Computed values

reaction Mo(C6H6)2* + O* → Mo(cyclo[CCHCHCHCHCH])(C6H6)* + OH* on Mo(111) | r2SCAN+rVV10//rev-vdW-DF2 (remark: the same calculation in rev-vdW-DF2 missed its lab check) | activation barrier from the separately adsorbed reactants 0.88 eV